DFT results

a photodiode's simulation (drift-diffusion from r2SCAN and HSE06, with an input set by hand) run on Li2SiO3 (Cmc21), wavelength: 193, thickness: 2000, diameter: 50, bias: 3, gap: HSE06, bands: semilocal, hole mobility: 1 (remark: with an input set by hand) finished: QE at 193 nm = 0.00 %, η × f_3dB = 0.00 GHz